First-principles data

Calculations on P63/mmc La(0001) on Im-3m Nb(110) with r2SCAN+rVV10 yield a work of separation (WoS) of 2.81 J m-2, a minimum interfacial distance of 2.83 angstrom and a Φ(La) − Φ(Nb) of -1.30 eV.
Calculations on the Ag (111)–rhombohedral perovskite-structured LaAlO3 (11−20) interface with r2SCAN+rVV10 yield an interlayer distance at the interface of 2.24 angstrom.
With r2SCAN+rVV10, we obtain for R-3m YOF (0001) with a P-3m1 SrMg2As2 (0001) overlayer a work of separation (WoS) of 0.453 J m-2, a minimum interfacial distance of 2.10 angstrom and an interface dipole potential of 1.11 eV.
Calculations on monolayer MoSi2N4 in contact with TiN (110) with r2SCAN+rVV10 yield a rigid work of separation of 0.751 J m-2, an equilibrium interlayer distance deq of 2.65 angstrom, a WF of the contact of 3.08 eV and a vacuum level shift on adding the 2D layer of 0.330 eV.